Q: What does ωB97M-V//ωB97X-D3(BJ) give for the gas-phase ion-pair formation e⁻ + SnMe(NMe2)3 → SnMe(NMe2)2⁻ + NMe2⁺ (rearranged) + e⁻ (remark: not checked against measurements)?
A: The thermochemical threshold at 0 K is 6.30 eV.

Q: What does B2GP-PLYP-D3(BJ)//ωB97X-D3(BJ) give for the gas-phase dissociative ionization e⁻ + Hf(NMe2)3(OiPr) → Hf(NMe2)2(OiPr) + NMe2⁺ (rearranged) + 2 e⁻ (remark: not checked against measurements)?
A: The thermochemical threshold at 0 K is 9.89 eV.

Q: What does r²SCAN-D4//ωB97X-D3(BJ) give for the gas-phase dissociative ionization e⁻ + Ni(Me-amd)2 → Ni(Me-amd) + Me-amd⁺ (rearranged) + 2 e⁻ (Me-amd: N,N'-dimethylacetamidinato) (remark: not checked against measurements)?
A: The thermochemical threshold at 0 K is 12.11 eV.

Q: What does PBE0-D3(BJ)//ωB97X-D3(BJ) give for the gas-phase dissociative ionization e⁻ + Pt(CO)2(py) → Pt(CO)(py) + CO⁺ + 2 e⁻ (py: pyridine) (remark: not checked against measurements)?
A: The thermochemical threshold at 0 K is 14.75 eV.

Q: What does CCSD(T)//ωB97X-D3(BJ) give for the ion-pair process e⁻ + Fe(CO)5 → [Fe(CO)4]⁻ + [CO]⁺ + e⁻ (gas phase) (remark: not checked against measurements; some of this molecule's thresholds have a large triples correction; spin-contaminated)?
A: The thermochemical threshold at 0 K is 13.49 eV.

Task: estimate the r²SCAN-D4//ωB97X-D3(BJ) result for the gas-phase ion-pair formation e⁻ + SnCl3(hfac) → SnCl3⁺ + hfac⁻ + e⁻ (hfac: hexafluoroacetylacetonato) (remark: not checked against measurements).
Answer: thermochemical threshold at 0 K 7.70 eV

Task: estimate the PBE0-D3(BJ)//ωB97X-D3(BJ) result for the gas-phase dissociative electron attachment e⁻ + CrCp(CO)(NO) → CrCp(NO)⁻ + CO (remark: not checked against measurements).
Answer: thermochemical threshold at 0 K 0.09 eV

Task: estimate the B2GP-PLYP-D3(BJ)//ωB97X-D3(BJ) result for the gas-phase dissociative electron attachment e⁻ + CrO2(OH)(OtBu) → CrO2(OtBu) + OH⁻ (remark: not checked against measurements; the double hybrid and the other functionals disagree; spin-contaminated).
Answer: thermochemical threshold at 0 K 4.36 eV

Task: estimate the PBE0-D3(BJ)//ωB97X-D3(BJ) result for the gas-phase dissociative ionization e⁻ + TeMe(NEt2) → TeMe⁺ + NEt2 + 2 e⁻ (remark: not checked against measurements).
Answer: thermochemical threshold at 0 K 9.92 eV

Task: estimate the PBE0-D3(BJ)//ωB97X-D3(BJ) result for the gas-phase ion-pair formation e⁻ + GeMe3(dmp) → GeMe3⁻ + dmp⁺ (rearranged) + e⁻ (dmp: 3-dimethylaminopropyl) (remark: not checked against measurements).
Answer: thermochemical threshold at 0 K 7.14 eV

Task: estimate the B2GP-PLYP-D3(BJ)//ωB97X-D3(BJ) result for the gas-phase dissociative electron attachment e⁻ + In(NH2)(NHtBu)2 → In(NHtBu)2 + NH2⁻ (remark: not checked against measurements).
Answer: thermochemical threshold at 0 K 2.34 eV

Task: estimate the r²SCAN-D4//ωB97X-D3(BJ) result for the gas-phase dissociative electron attachment e⁻ + Sc(SMe)3 → Sc(SMe)2⁻ (rearranged) + SMe (remark: not checked against measurements).
Answer: thermochemical threshold at 0 K 2.83 eV

Task: estimate the B2GP-PLYP-D3(BJ)//ωB97X-D3(BJ) result for the gas-phase dissociative ionization e⁻ + La(NMe2)3 → La(NMe2)2⁺ + NMe2 + 2 e⁻ (remark: not checked against measurements).
Answer: thermochemical threshold at 0 K 8.04 eV

Task: estimate the r²SCAN-D4//ωB97X-D3(BJ) result for the gas-phase ion-pair formation e⁻ + Mo(NtBu)(NMe2) → Mo(NtBu)⁻ + NMe2⁺ (rearranged) + e⁻ (remark: not checked against measurements).
Answer: thermochemical threshold at 0 K 8.78 eV

Task: estimate the ωB97M-V//ωB97X-D3(BJ) result for the gas-phase dissociative electron attachment e⁻ + MnCp(CO)(SMe2) → MnCp(CO)⁻ + Me2S (remark: not checked against measurements; spin-contaminated).
Answer: thermochemical threshold at 0 K 0.16 eV

Task: estimate the PBE0-D3(BJ)//ωB97X-D3(BJ) result for the gas-phase dissociative ionization e⁻ + Co(MeCp)(chd) → Co(chd)⁺ + MeCp + 2 e⁻ (chd: 1,3-cyclohexadiene) (remark: not checked against measurements).
Answer: thermochemical threshold at 0 K 9.77 eV

Q: What does ωB97M-V//ωB97X-D3(BJ) give for the gas-phase dissociative electron attachment e⁻ + CoCp(CO)(OH2) → CoCp(CO)⁻ + H2O (remark: not checked against measurements; a ground state's spin is unsure; spin-contaminated)?
A: The thermochemical threshold at 0 K is -0.52 eV.

Q: What does r²SCAN-D4//ωB97X-D3(BJ) give for the gas-phase ion-pair formation e⁻ + SiMe3(NMe2) → SiMe3⁻ + NMe2⁺ (rearranged) + e⁻ (remark: not checked against measurements)?
A: The thermochemical threshold at 0 K is 9.00 eV.

Q: What does CCSD(T)//ωB97X-D3(BJ) give for the gas-phase dissociative electron attachment e⁻ + MgCp(NHMe) → Mg(NHMe) + Cp⁻ (remark: not checked against measurements)?
A: The thermochemical threshold at 0 K is 1.83 eV.

Task: estimate the r²SCAN-D4//ωB97X-D3(BJ) result for the dissociative attachment TaCl4(CH3C(NCH3)2) + e⁻ → TaCl4 + CH3C(NCH3)2⁻ in the gas phase (Me-amd: N,N'-dimethylacetamidinato) (remark: not checked against measurements).
Answer: thermochemical threshold at 0 K 2.37 eV

Task: estimate the r²SCAN-D4//ωB97X-D3(BJ) result for the gas-phase ion-pair formation e⁻ + Fe(iPr-amd)2 → Fe(iPr-amd)⁺ + iPr-amd⁻ + e⁻ (iPr-amd: N,N'-diisopropylacetamidinato) (remark: not checked against measurements).
Answer: thermochemical threshold at 0 K 8.01 eV

Task: estimate the B2GP-PLYP-D3(BJ)//ωB97X-D3(BJ) result for the gas-phase dissociative electron attachment e⁻ + NiH(iPr-amd) → NiH⁻ + iPr-amd (iPr-amd: N,N'-diisopropylacetamidinato) (remark: not checked against measurements; a ground state's spin is unsure).
Answer: thermochemical threshold at 0 K 3.18 eV

Q: What does CCSD(T)//ωB97X-D3(BJ) give for the gas-phase dissociative ionization e⁻ + C5Me5H → C9H13⁺ (SMILES CC1=C(C)C(C)=C(C)[CH]1) + CH3 + 2 e⁻ (parent molecule: pentamethylcyclopentadiene) (remark: a ground state's spin is unsure)?
A: The thermochemical threshold at 0 K is 10.20 eV.

Q: What does ωB97M-V//ωB97X-D3(BJ) give for the gas-phase ion-pair formation e⁻ + ScCl2(NMe2) → ScCl(NMe2)⁺ + Cl⁻ + e⁻ (remark: not checked against measurements)?
A: The thermochemical threshold at 0 K is 7.81 eV.

Q: What does CCSD(T)//ωB97X-D3(BJ) give for the gas-phase dissociative electron attachment e⁻ + BH(iPr)2 → BH(iPr) + iPr⁻ (remark: not checked against measurements)?
A: The thermochemical threshold at 0 K is 4.40 eV.

Task: estimate the CCSD(T)//ωB97X-D3(BJ) result for the gas-phase dissociative electron attachment e⁻ + TiCpF2 → TiF2⁻ + Cp (remark: not checked against measurements).
Answer: thermochemical threshold at 0 K 3.28 eV

Task: estimate the CCSD(T)//ωB97X-D3(BJ) result for the gas-phase dissociative ionization e⁻ + TiF4(OH2) → TiF3(OH2) + F⁺ + 2 e⁻ (remark: not checked against measurements; some of this molecule's thresholds have a large triples correction).
Answer: thermochemical threshold at 0 K 22.84 eV

Task: estimate the PBE0-D3(BJ)//ωB97X-D3(BJ) result for the gas-phase dissociative electron attachment e⁻ + Fe(CO)3(py) → Fe(CO)3⁻ + pyridine (py: pyridine) (remark: not checked against measurements; a ground state's spin is unsure).
Answer: thermochemical threshold at 0 K -0.20 eV

Q: What does B2GP-PLYP-D3(BJ)//ωB97X-D3(BJ) give for the gas-phase dissociative ionization e⁻ + NbHEt4 → NbHEt3 + C2H5⁺ + 2 e⁻ (remark: not checked against measurements)?
A: The thermochemical threshold at 0 K is 10.08 eV.

Task: estimate the CCSD(T)//ωB97X-D3(BJ) result for the gas-phase ion-pair formation e⁻ + SnEt4 → SnEt3⁺ + C2H5⁻ + e⁻ (remark: not checked against measurements).
Answer: thermochemical threshold at 0 K 9.21 eV

Q: What does PBE0-D3(BJ)//ωB97X-D3(BJ) give for the gas-phase dissociative electron attachment e⁻ + TiH(iPr)3 → Ti(iPr)3 + H⁻ (remark: not checked against measurements)?
A: The thermochemical threshold at 0 K is 2.13 eV.

Q: What does B2GP-PLYP-D3(BJ)//ωB97X-D3(BJ) give for the gas-phase ion-pair formation e⁻ + V(NMe2)2 → V(NMe2)⁻ + NMe2⁺ (rearranged) + e⁻ (remark: not checked against measurements)?
A: The thermochemical threshold at 0 K is 8.44 eV.